{"formula": "polar orthorhombic hafnium oxide", "sg": "Pca2₁", "case": "Si-for-Hf substitution, total magnetic moment 1 μB for q = +1 and 0 μB for q = 0", "xc": "DD-r2SCAN", "remark": "such values missed their lab check", "accepting-mode phonon energy ħΩ for charge state +1, along the +1/0 configuration coordinate [meV]": 30, "Franck–Condon shift d_FC in charge state 0, from the geometry of charge state +1 [eV]": 1.80, "S (q = 0, from the q = +1 geometry)": 57, "accepting-mode phonon energy ħΩ for charge state 0, along the +1/0 configuration coordinate [meV]": 28, "emission FWHM at 0 K for electron capture in charge state +1 [eV]": 0.56}